Computed values

HSE06+D3 run on (S6)(As4O6) in R-3m finished: magnetic moment = 0.00 μB/atom
DFT (r2SCAN) run on (211) Cu4Zn3Sn surface in Im-3m finished: surface energy = 0.83 J/m2
hybrid DFT (HSE06) run on LaBO3 in Cmcm finished: calculated band gap = 6.14 eV
r²SCAN+DMFT at 600 K with no U on the anions run on CrTiVO6 in P42nm, double counting: following, bands: r2scan, kelvin: 600, wavelength: 633 finished: gap of the paramagnet in DMFT's optics = 1.2 eV, reflectance at 633 nm by DMFT = 26 %, absorption coefficient at 633 nm by DMFT = 15.6 per μm, photon energy at which an insulator's absorption reaches 5 per μm by DMFT = 1.5 eV, solar absorptance of an insulator's 200 nm film by DMFT = 61 %
G0W0@r²SCAN, with spin-orbit coupling where it matters, averaged at 300 K, over all directions run on YNb3S6 in P6322, start: r²SCAN, carriers: electrons finished: mean electron mass by G0W0 = 0.66 mₑ
DFT (r2SCAN) run on Nb in Im-3m finished: bulk modulus = 176 GPa [lab value: bulk modulus = 169 GPa (298 K, isothermal, ultrasonic)]
DFT (r2SCAN) run on Heusler Co2TiSn in Fm-3m finished: magnetic moment = 0.50 μB/atom [lab value: saturation moment per atom = 0.49 μB (full Heusler)]
r²SCAN+rVV10 run on (10-3) beta-SO3 surface finished: surface energy = 0.13 J/m2
DFT (r2SCAN) run on (0001) K2H surface in P-3m1 finished: surface energy = 0.26 J/m2
DFT (r2SCAN) run on (100) CaIn4Pb5 surface in Cmmm finished: surface energy = 0.38 J/m2
r²SCAN+rVV10 run on CuAlTeSe in I212121 finished: formation energy = -0.54 eV/atom
DFT (r2SCAN) run on (201) CuGaGeSiAs2P2 surface in P1 finished: surface energy = 0.89 J/m2